First-principles data

[r2SCAN] Sc4PTe2Se in #10: Sc 3d PDOS at EF (states/eV/Sc atom) = 0.85, P 3p PDOS at EF (states/eV/P atom) = 0.035, Te 5s PDOS at EF (states/eV/Te atom) = 0.004, Te 5p PDOS at EF (states/eV/Te atom) = 0.080, Se 4p PDOS at EF (states/eV/Se atom) = 0.038